DFT results

Task: estimate the HSE06@PBE result for a neutral S self-interstitial (S_i) in rhombohedral Zn2SSe (R3m) (supercell size: 28 atoms).
Answer: calculated largest eigenvalue gap in the neighborhood of the Fermi level 2.734 eV and calculated gap between the highest occupied and lowest unoccupied levels 2.734 eV

Q: What does rev-vdW-DF2 give for the (11-20) surface of CoNiSi4 (R-3m) (5.7 Å film) (remark: doubtful: it includes the strain energy of another functional's geometry)?
A: The surface energy is 1.8 J/m^2.

Q: What does DFT (PBEsol) give for O-site F (FO) in rhombohedral Y2CO (R-3m) (1 out of 7)?
A: The energy of substitution is 0.3 eV.

Task: estimate the DFT-LDA result for a sheet of 1T-HfSe2 (P-3m1) (2 layers).
Answer: CBM depth below vacuum 5.3 eV

Task: estimate the DFT (PBEsol) result for the (100) surface of Ni4GeSi (Pmn21) (7.5 Å film).
Answer: density of states within about 0.2 eV of the Fermi energy 0.666 states/eV per atom

Task: estimate the DFT (PBE) result for a (100) film of CoIrGeSi (thickness ≈ 14 Å, indices referred to the ordered cell, Ti substituted for the outermost Ge).
Answer: calculated E_gap 0.0 eV

Task: estimate the DFT (PBEsol) result for the (010) surface of β-Ag2Te (P21/c) (4.4 Å film).
Answer: mean NN distance 2.705 Å, slab thickness d between the centres of the outermost atoms 3.217 Å and shortest nearest-neighbor distance 2.681 Å

Q: What does r2SCAN meta-GGA give for monoclinic AlGa2InSb3As (Cm)?
A: The mean Sb–neighbor distance (4 nearest neighbors) is 2.691 Å and the mean As–neighbor distance (4 nearest neighbors) is 2.572 Å.